DFT results

[DFT-r2SCAN] Ag2Au2Zn7 (space group #44): mean Bader effective charge QB of Ag = -0.21 e, mean Bader effective charge QB of Au = -0.91 e, mean Bader effective charge QB of Zn = 0.32 e
[r2SCAN+rVV10] RbCaVS4 (space group P21/m): n(Rb 4p) per atom summed over filled states = 6.0, centroid of the occupied Rb 4p PDOS (E_VBM = 0) = -9.86 eV, n(V 3d) per atom summed over filled states = 3.7, centroid of the occupied V 3d PDOS (E_VBM = 0) = -2.37 eV, n(S 3p) per atom summed over filled states = 4.8, centroid of the occupied S 3p PDOS (E_VBM = 0) = -1.84 eV
[DFT-r2SCAN] Ce3Pt4 (space group #148): magnetic moment = 0.41 μB per atom
[r2SCAN+rVV10] RbNa2SbBr6 (space group R3): mean Bader effective charge QB of Rb = 0.86 e, mean Bader effective charge QB of Na = 0.87 e, mean Bader effective charge QB of Sb = 1.45 e, mean Bader effective charge QB of Br = -0.68 e